Simulation summary

1. gaseous CoF(CO)2, name: dicarbonylfluorocobalt: ωB97X-D3(BJ) stockholder (Hirshfeld) charge on Co 0.26 e, stockholder (Hirshfeld) charge on F -0.37 e, Hirshfeld charge on each CO ligand 0.05 e, integrated spin density on the Co atom (Hirshfeld partitioning) 1.97, integrated spin density on the F atom (Hirshfeld partitioning) 0.09, Hirshfeld spin population ρs of each carbonyl -0.03